Computed values

r2SCAN meta-GGA gives an O atom (bonded to 1 Hf at 1.98 Å and 1 Zr at 1.99 Å with an angle of 153°; 2.8 Å from the defect's centre; 4.2 Å into the orthorhombic Hf0.5Zr0.5O2 from the electrode's outer plane that the polarization points away from) at N on O's site (1.8 Å into the orthorhombic Hf0.5Zr0.5O2 from the electrode's outer plane that the polarization points away from) in a stack of orthorhombic Hf0.5Zr0.5O2 between W(001) electrodes (remark: one small model of the interface) a ground-state net Bader charge on the oxygen atom of -1.29 e and an electron accumulation on the atom upon its core ionization, counted over bands within approx. 1 eV of the Fermi level of -0.01. HSE06 ΔSCF predicts that an Al atom (bonded to 4 O at 1.76 to 1.86 Å and 1 F at 1.91 Å; bonded to the added F; 0.2 Å into the amorphous InGaZnO4 from the interface) at an O vacancy with added F (charge +1; 0.7 Å into the amorphous Al2O3 from the interface) in a stack of amorphous Al2O3 on amorphous InGaZnO4 (remark: atoms' shifts narrowly missed their lab check; one small model of the interface; includes a wider rearrangement of the stack; the frozen core made Al's shifts 12% off in test molecules; the band offset between the layers probably has the wrong sign) has an Al 2p chemical shift from the average binding energy in the bulk-like region of the amorphous Al2O3 in the absence of the defect of 0.09 eV. r2SCAN on HSE06 geometries gives the B_{C}–Al_{Si} pair in 3C-silicon carbide (F-43m, cubic) (3C, charge state -1, S = 1/2, approx. C_3v symmetry) a N↑ − N↓ summed over all Al atoms of 0.14 electrons, a N↑ − N↓ summed over all B atoms of 0.47 electrons, a N↑ − N↓ summed over all C atoms of 0.31 electrons and a N↑ − N↓ summed over all Si atoms of 0.07 electrons. G0W0@ωB97X-D3(BJ)//ωB97X-D3(BJ) gives gaseous CoOF (name: fluorooxocobalt) (remark: not checked against measurements) a binding energy of occupied level 1, counted from the highest, with levels of like energy grouped of 12.2 eV, a binding energy of occupied level 2, counted from the highest, with levels of like energy grouped of 12.2 eV, a binding energy of occupied level 3, counted from the highest, with levels of like energy grouped of 12.5 eV, a binding energy of occupied level 4, counted from the highest, with levels of like energy grouped of 12.9 eV, a binding energy of occupied level 5, counted from the highest, with levels of like energy grouped of 14.1 eV and a binding energy of occupied level 6, counted from the highest, with levels of like energy grouped of 14.2 eV.